formula  symmetry  system  functional  remark  substitution energy [eV]
pyrochlore La2Ir2O7  -  N substitutional on O (next to 4 La), 1 in 28  HSE06 hybrid DFT  -  5.26
BaRh2GaAs  I4mm, tetragonal  P substitutional on As, 1 in 5  HSE06 hybrid DFT  doubtful: it includes the strain energy of another functional's geometry  -0.45
Ga3Al2P3Sb2  R3m, rhombohedral  S substitutional on Sb (next to 4 Ga), 1 in 8  PET-OMat-S (machine-learned potential)  -  -0.80
WInO4  P21/c, monoclinic  F substitutional on O (2-fold site), 1 in 16  HSE06 hybrid DFT  doubtful: it includes the strain energy of another functional's geometry  0.56
CaMg2Au2  I4/mmm, tetragonal  Cd substitutional on Mg, 1 in 10  r2SCAN meta-GGA  -  0.27
Ca8Sb5Te  I-4, tetragonal  As substitutional on Sb (site 1 of 2), 1 in 10  PET-OMat-S (machine-learned potential)  -  -0.19
Y2PdAu3Ga4  C222, orthorhombic  Sn substitutional on Ga (site 2 of 3), 1 in 12  r2SCAN meta-GGA  -  0.48
YAg2Al2  Cmme  Zn substituting for Al (5-fold site), 1 in 12  PET-MAD-S 1.6 (machine-learned potential)  -  0.30